## Ba3ScBi2O9 (#164), In-on-Bi substitution, substituted fraction x = 1/4
MS0 results
remark: doubtful: the average over energy may be far from the value at the Fermi level itself, and can even change the other way
average DOS within approximately ±0.4 eV of the Fermi level: 0.165 states/eV per atom